Simulation summary

## SiCl4 adsorbed on Si-terminated PtSi(011) (axes b < a < c) precovered with 3.8 PF3 per nm², slab cell with a surface area of 1.58 nm²
rev-vdW-DF2 results
remark: the layer has a lower arrangement that the search missed
length of the longest Cl-Si bond within the adsorbed species: 2.04 Å

## Si2Cl6 at Si-terminated MoSi2(112) (tetragonal polymorph) precovered by 1.8 C6H6 per nm², slab cell with a surface area of 1.65 nm²
rev-vdW-DF2 results
length of the longest Cl-Si bond within the adsorbed species: 2.06 Å
d(Si–Si) in the adsorbate: 2.34 Å